compound  space group  system  theory  formation energy [eV atom⁻¹]  experiment
HfMoC2  No. 160  -  DFT (r2SCAN)  -0.53  -
CrHf3N5  Cm  -  DFT (r2SCAN)  -1.60  -
Li6Mn4TeF12  No. 217  -  r²SCAN+U  -2.79  -
V3Si  Fm-3m  -  DFT (r2SCAN)  -0.38  V3Si (Pm-3n): formation enthalpy = -150.62 kJ/mol (298 K)
NaHg4SbSe3  No. 215  -  r²SCAN+rVV10  -0.23  -
MgMoO  No. 11  NM calculation  DFT (r2SCAN)  -1.80  -
spinel MgIn2S4  -  -  DFT (r2SCAN)  -1.05  -
HgReO3  No. 221  -  r²SCAN+rVV10  -1.06  -
NiFe2Cl6  No. 10  -  r²SCAN+U+rVV10  -0.98  -
Pd13Te3  No. 227  -  DFT (r2SCAN)  -0.22  -
TiW2Ni  No. 25  -  DFT (r2SCAN)  -0.14  -
SnGe2O5  P-1  -  r²SCAN+rVV10  -1.75  -